According to DFT (PBEsol), randomly distributed Cu_Ta substitutional defects in Ta (space group #229) (12.0 defects per 100 lattice sites) has a typical distance from Cu to the nearest Cu of 3.09 Å, a typical distance from Cu to the nearest Ta of 2.73 Å and a typical distance from Ta to the nearest Ta of 2.77 Å.